First-principles data

[MACE-MPA-0+D3(BJ) (machine-learned potential)] Al7As2Sb5 in R3m (remark: without LO-TO splitting): top zone-centre optical mode = 339 cm-1
[r2SCAN] YAlO3 in P3m1, -3% isotropic strain within the (0001) plane: lattice strain perpendicular to the (0001) planes = 4.069 %
[PET-OMat-S (machine-learned potential)] CaIrSn3 in I4mm: C11 = 85.96 GPa, C12 = 51.68 GPa, C13 = 60.11 GPa, C33 = 91.51 GPa, C44 = -0.99 GPa
[HSE06] Y2PdSi in Amm2: calculated band gap = 0.00 eV
[HSE06] CdSnSe2 in P4/mmm: near-Fermi-level density of states (DOS, window half-width ≈ 0.2 eV) = 0.161 states/eV per atom, average electron speed at the Fermi level = 6.597 10⁵ m/s
[r2SCAN] Si4C3Ge in Pmm2, -1% biaxial strain in the (001) plane: cell volume per atom = 12.2 Å^3/atom
[SevenNet-0 (machine-learned potential)] KHCl2 in I4/mcm: C44 = 3.84 GPa, Poisson's ratio (Voigt–Reuss–Hill average) = 0.280, polycrystalline longitudinal sound velocity = 3.432 km s⁻¹, polycrystalline shear wave velocity = 1.899 km s⁻¹, θD^el = 217.9 K
[PET-OMAD-S+D3(BJ) (machine-learned potential)] InGa4P3Sb2 in R3m, +1.5% biaxial strain in the (0001) plane: cell volume per atom = 24.1 Å^3/atom
[M08-HX] CsKPdO2 in C2/m: calculated band gap = 6.13 eV
[PBEsol] MgSiP2 in Pna21 (remark: without LO-TO splitting): top zone-centre optical mode = 493 cm-1
[r2SCAN] rhombohedral LaFeO3: near-Fermi-level density of states (DOS, window half-width ≈ 0.2 eV) = 0.175 states/eV per atom, spin polarisation in the vicinity of the Fermi level = -17.61 %, maximum site-projected spin moment = 4.044 Bohr magnetons; vs experiment: LaFeO3 (Pnma): ordered moment = 4.6 μB (for Fe)
[PBEsol+D3(BJ)] AuI in P-3m1 (remark: without LO-TO splitting): top zone-centre optical mode = 129 cm-1